We ran HSE06+D3(BJ) on AtBr₂Cl [Cmc2₁, orthorhombic] and found that its heat of formation is -0.46 eV atom⁻¹.

We ran r²SCAN on Cd₄PbSn₃S₈ [Pmm2, orthorhombic] (remark: doubtful: the gap is so narrow that the bands may be inverted) and found that its m_h* (harmonic average over directions) is 0.286 m₀.